GaAlAsSb [R3m], uniaxially strained by +1% along [0001] | PET-OMat-S (machine-learned potential) (remark: without LO-TO splitting) | ω_max(Γ) 312 cm⁻¹
elpasolite cesium sodium yttrium chloride, under 0.5 GPa | revPBE (remark: doubtful) | hole effective mass (harmonic mean over directions) 1.819 m0